Computed values

We ran r²SCAN with semicore states on an In atom (bonded to 6 O at 2.07 to 2.32 Å) in a-InGaZnO4 obtained at a quenching rate of 270 K ps⁻¹ (undefected host, quenched structure no. 2) (remark: such values missed their lab check, which had only other elements; a learned potential made the glass; the sign means little, as η is near 1) and found that its quadrupole coupling C_Q of ¹¹⁵In is 303 MHz.